DFT results

Within r²SCAN, Ti5 W1 (P-1, #2) is found to have a calculated bandgap of 0.0 eV.

Hf1 S3 (P2_1/m, #11) (+1.8% shear deformation between [100] and [010]) was studied in r²SCANh, where its calculated bandgap equals 1.9 eV. Measurements on unstrained Hf1 S3 (ZrSe3 type, P21/m) find an optical gap of 2.8 eV (optical absorption).

La2GeMoO8 (I-4) was studied in HSE06, where its calculated bandgap equals 4.1 eV.

Al1 In1 Ir6 V4 (I4/mmm, #139) was studied in HISS, where its calculated bandgap equals 0.0 eV.

Within AM05, Co1 Mo1 Pt2 (P4/mmm, #123) is found to have a calculated bandgap of 0.0 eV.

wurtzite BeO (P63mc) (+2% uniaxial strain along [11-20]) was studied in PBEsol+D3(BJ), where its calculated bandgap equals 7.3 eV. Measurements on unstrained BeO (P63mc) find a band gap of 10.6 eV.

Pt1 Rh2 Y1 Zr2 (I4/mmm, #139) was studied in HSE06, where its calculated bandgap equals 0.0 eV.

Within HSE06, Al1 N2 Sc1 (Pmmn, #59) (under uniaxial strain of -1.5% in the [100] direction) is found to have a calculated bandgap of 1.9 eV.

Within r²SCAN, C1 N3 Ti2 V2 (Imm2, #44) is found to have a calculated bandgap of 0.0 eV.

In5Al3Sb8 (R3m) was studied in HSEsol+SOC, where its calculated bandgap equals 0.7 eV.

O2 Te1 (C2, #5) was studied in HSE06, where its calculated bandgap equals 3.9 eV. As measured, O2 Te1 (amorphous) has an optical gap of 3.79 eV (bulk glass).

Within r²SCAN+rVV10, Cu2 Mn1 S4 Sb1 (I-42m, #121) is found to have a calculated bandgap of 0.0 eV.

Within LDA, Fe1 Ir2 Ta1 (I-4m2, #119) (remark: not the ground state) is found to have a calculated bandgap of 0.0 eV.

I8 Li2 Sc1 Y1 (C2/m, #12) was studied in rev-vdW-DF2, where its calculated bandgap equals 1.8 eV.

Hg1 Pb3 Se3 Te1 (R3m, #160) was studied in DD-RSH-CAM, where its calculated bandgap equals 1.1 eV.

Within GW (G0W0@r²SCAN), Mg2CdO3 (P-3m1) (at 4 GPa) is found to have a calculated bandgap of 4.2 eV.